Calculated properties

* the reaction CHC(CH)O* + O* → CHC(C)O* + OH* on Ru(10-15): r2SCAN+rVV10//rev-vdW-DF2 (remark: the same calculation in rev-vdW-DF2 missed its lab check) transition-state energy relative to the separately adsorbed reactants 1.66 eV
* step in which adsorbed MoF5 and adsorbed Zn react to give adsorbed MoF4 and adsorbed ZnF on Mo(110): optB88-vdW//rev-vdW-DF2 (remark: the same calculation in rev-vdW-DF2 missed its lab check; only an estimate, as no saddle converged) transition-state energy relative to the separately adsorbed reactants 0.33 eV